DFT-PBE run on MgBe5N4 (space group P2/m) finished: rigidity modulus = 157 GPa, Young's modulus = 370 GPa
DFT-PBE run on Ta2ScLaN5 (space group Cmcm) finished: rigidity modulus = 131.6 GPa, Young's modulus = 328 GPa
DFT-r2SCAN run on LuIr3B2 (space group P6/mmm) finished: rigidity modulus = 135 GPa, Young's modulus = 347 GPa
r2SCAN+rVV10 run on NeTl2Ca3O4 (space group P-3m1) finished: rigidity modulus = 19 GPa, Young's modulus = 47 GPa
DFT-r2SCAN run on ordered Sr1.5Ca0.5NI (space group Cm) finished: rigidity modulus = 28.5 GPa, Young's modulus = 71 GPa
DFT-r2SCAN run on ordered Hf0.5Ti0.5O (space group P-6) finished: rigidity modulus = 140 GPa, Young's modulus = 348 GPa
DFT-r2SCAN run on AlMgNaO3 (space group C2/m) finished: rigidity modulus = 117.7 GPa, Young's modulus = 282 GPa
r2SCAN+rVV10 run on Au2HgO2 (space group P41212) finished: rigidity modulus = 16 GPa, Young's modulus = 46 GPa
DFT-PBE run on Ti5B4N3 (space group P-3m1) finished: rigidity modulus = 199 GPa, Young's modulus = 477 GPa
DFT-r2SCAN run on GdB2 (space group P6/mmm) finished: rigidity modulus = 122 GPa, Young's modulus = 287 GPa
DFT-PBE run on Ir4Ca3Si4 (space group I-43m) finished: rigidity modulus = 53 GPa, Young's modulus = 141 GPa
DFT-r2SCAN run on Cr2SiB2 (space group Pmmn) finished: rigidity modulus = 188 GPa, Young's modulus = 446 GPa